DFT results

| formula | case | functional | remark | trap level Et(+1/-1) measured from EV of the WSe2 monolayer [eV] |
|---|---|---|---|---|
| H at an interstitial site near the interface between the WSe2 monolayer and its amorphous HfO2 overlayer | 0.3 Å into the monolayer WSe2 from interface 1, bonded to 1 O at charge +1, bonded to 1 Hf at charge -1 | HISS | one site in one model; the same calculation in HSE06 missed its lab check | 1.71 |